Computed values

CoAgRu₂ [#191] by DFT (PBE) → net magnetic moment μ 1.16 Bohr magnetons per atom
KFe₂BiAs [#107] by DFT (PBEsol) → net magnetic moment μ 0.71 Bohr magnetons per atom
CaRuO₃ (calcium ruthenium trioxide) [#74] by revPBE → net magnetic moment μ 0.38 Bohr magnetons per atom
CuTi [#221], with the lattice vectors of CuZr by DFT (PBEsol) (remark: doubtful) → net magnetic moment μ 0.47 Bohr magnetons per atom
NaLaMn₂O₆ [#123], FM state by DFT (LDA) → net magnetic moment μ 0.60 Bohr magnetons per atom
Cu₂CdSnO₄ [#164], (0001) in-plane biaxial strain of +0.75% by hybrid DFT (HSE06) → net magnetic moment μ 0.07 Bohr magnetons per atom
LiFeHfO₄ [#119] by DFT (PBE) → net magnetic moment μ 0.00 Bohr magnetons per atom
VRu2TaO8 [Cmm2], on the lattice of VNb2TaO8 by DFT (PBEsol) → net magnetic moment μ 0.04 Bohr magnetons per atom
Fe₃GaB [#221], FM state by SCAN → net magnetic moment μ 1.21 Bohr magnetons per atom
Fe₃Co₃Pt₂ [#47], +2.25% uniaxial strain parallel to [100] by DFT (LDA) → net magnetic moment μ 1.60 Bohr magnetons per atom
PdCo₃ [#166], (0001) in-plane biaxial strain of -1.5% by DFT (PBEsol) → net magnetic moment μ 1.35 Bohr magnetons per atom
Fe3CoNi8 [Pmmm] by DFT (PBEsol) → net magnetic moment μ 1.21 Bohr magnetons per atom